First-principles data

Compound	Symmetry	Functional	Result
Li-V-Pt-Hg compound LiVPtHg	F$\bar{4}$3m	LDA	electron effective mass 0.45 electron masses
Hf-Nb compound HfNb$_{11}$	Immm	MACE-MPA-0 (machine-learned potential)	volume 18.6 Å³ per atom